nitrided SiO2 on the 4H-SiC{0001} faces, O vacancy with added 2 H (charge 0; 1.3 Å into the amorphous SiO2 from the interface at the Si face (0001) of 4H-SiC; nearest its centre are Si at 1.4 Å, H at 1.6 Å and O at 1.7 Å) in a stack by PBEsol on HSE06 geometries (remark: atoms' shifts narrowly missed their lab check; one small model of the interface) -> Si 2p ΔBE due to the defect (initial state, single atom, r = 1.4 Å from the defect centre) -0.49 eV, O 1s ΔBE due to the defect (initial state, single atom, r = 1.7 Å from the defect centre) -0.02 eV, O 1s ΔBE due to the defect (initial state, single atom, r = 1.8 Å from the defect centre) -0.20 eV, N 1s ΔBE due to the defect (initial state, single atom, r = 2.0 Å from the defect centre) -0.04 eV, Si 2p ΔBE due to the defect (initial state, single atom, r = 2.5 Å from the defect centre) -0.47 eV, Si 2p ΔBE due to the defect (initial state, single atom, r = 2.8 Å from the defect centre) -0.02 eV